{"compound": "4H-SiC", "system": "boron interstitial, 4H polytype, charge +2, spin 1/2, about C3v symmetry, nucleus: C with 1 B at 1.67 Å and 4 Si at 1.94 to 2.02 Å, 1.67 Å from the atom with the most spin, mean of 3 alike", "method": "r2SCAN on HSE06 geometries", "remark": "in a test radical the isotropic part was over 25% off the all-electron value", "¹³C Fermi contact term a [MHz]": 8.46, "axial component b of the carbon-13 hyperfine tensor (A∥ = a + 2b) [MHz]": 4.38}